DFT results

Cs₂TeSe₂ [Cmc2₁, #36]
functional: MACE-MPA-0 (machine-learned potential)
bulk elastic modulus: 11 GPa

In₃P₂As [Cm, #8]
functional: GFN1-xTB (tight binding)
bulk elastic modulus: 63 GPa